Within transition-state theory on optB88-vdW//r2SCAN+rVV10, HCOOH adsorbed on methylated amorphous SiO2 as a model for SiOCH, with 2.8 Si–CH3 nm⁻² and 1.4 OH nm⁻² (supercell area 1.45 nm², p_gas = 10 Pa) (remark: not checked against measurements; one patch of a glass that a learned potential made; the slab may have a lower form) is found to have a log₁₀ of the equilibrium fractional surface coverage of the undissociated molecule at 250 °C, reactions excluded of -4.9.